Compound; Space group; System; Theory; Remark; Work function [eV]
orthorhombic MnGaB(110) surface; Cmmm; 11.1 Å thick film; HISS; doubtful; 4.5